- clean GaN(10-10), surface Ga atom (bonded to 3 N, and to C of the adsorbate; 0.2 Å above the adsorbate-free surface's top heavy atom) beside reacted AlMe2Cl (split into CH3AlCl (on Ga and N) and CH3 (on Ga)), coverage 1.01 per nm²: HSE06 ΔSCF on r2SCAN+rVV10 geometries (remark: its lab check passed, but had no case like this; other products may be lower) XPS chemical shift of Ga 2p3/2 from the substrate component 0.03 eV